Calculated properties

At the HSE06 hybrid DFT level, BeHgZn3Te5 (100) (space group Imm2, No. 44) (4.3 Å thick film) shows a calculated minimum direct band gap of 2.511 eV. According to HSE12, a (11-20) slab of AgCl (silver(I) chloride) (space group R3m, No. 160) (8.4 Å thick film) has a calculated minimum direct band gap of 3.431 eV. When bulk AgCl (phase not stated) is measured, the smallest direct gap is 5.46 eV (4.2 K, exciton peak plus binding energy, optical absorption).